Simulation summary

r2SCAN meta-GGA run on TiCo4Al5 (P4/mmm, no. 123), Co_Ti⁰ defect, 40-atom supercell, referenced to the pure elements (remark: doubtful: it includes the strain energy of another functional's geometry) finished: formation enthalpy = 0.45 eV
r2SCAN meta-GGA run on Ti2Pd9Ge (P4/mmm, no. 123), Va_Ge⁰ defect, 48-atom supercell, referenced to the pure elements finished: formation enthalpy = 1.81 eV